First-principles data

When ordered Ga₀.₂₅Al₀.₇₅P₀.₂₅Sb₀.₂₅As₀.₅ [No. 38] is calculated with PW91 (remark: doubtful: it includes the strain energy of another functional's geometry), the energy of mixing from GaAl3PSb3 and GaAl3PAs3 in the Amm2 structure is 18.11 meV/atom.